Q: What does DFT (PBEsol) give for monoclinic Co3Hf2Si4 [P21/c, #14]?
A: The formation enthalpy is -0.9 eV/atom.

Q: What does hybrid DFT (HSE06) give for LuS2 [C2/m]?
A: The volume per atom is 22 A^3/atom.